Computed values

MgPd2Sn2 (space group Pmmn), (011) surface by r2SCAN => surface formation energy 0.90 J m⁻²